DFT results

With LAK ΔSCF on r2SCAN geometries, we obtain for a Zn atom (neighbours O at 1.95, 1.97, 1.98 and 2.03 Å; nearest metal Zn at 3.04 Å) in amorphous InGaZnO4 of low density (4.75 g/cm³) (defect-free, quenched sample 3) (remark: not checked against measurements; a learned potential made the glass) a Zn 2p BE shift vs. mean Zn BE of the defect-free film of -0.03 eV.